Q: What does r²SCAN give for orthorhombic PbGa2O5 [Cmcm, No. 63]?
A: The formation energy from the elements is -1.6 eV/atom.

Q: What does r²SCAN+U give for tetragonal Ba2CuScO4 [P4/mmm, No. 123]?
A: The formation energy from the elements is -2.9 eV/atom.

Q: What does r²SCAN give for YTa(PO4)2(SeO4) [Cc]?
A: The depth of the electron polaron state below the conduction band minimum is 3.66 eV and the self-trapping energy E_ST for electrons is 1.76 eV.

Task: estimate the r²SCAN result for a (101)-oriented surface of tetragonal Co2N [P4/mmm, No. 123].
Answer: E_surf 1.5 J/m^2